Calculated properties

According to r²SCAN on r²SCAN+rVV10 geometries, a surface Mo atom (bonded to 10 Mo, and to C of the adsorbate; level with the adsorbate-free surface's top heavy atom; one of 2 alike) beside intact adsorbed RuCp2 on bare Mo(110) slab (surface coverage 0.89 nm⁻²) (remark: partly dissociated, with a bond stretched by over 18%) has a Bader charge of Mo (ground state) of 0.07 e, a Bader charge of Mo (with the core hole, counting its charge) of -0.37 e and a range of the initial-state Mo 3d5/2 shifts over the like atoms (highest less lowest) of 0.08 eV.